Task: estimate the HSE06+D3(BJ) result for ScSBr (space group C2/m).
Answer: formation enthalpy -2.10 eV/atom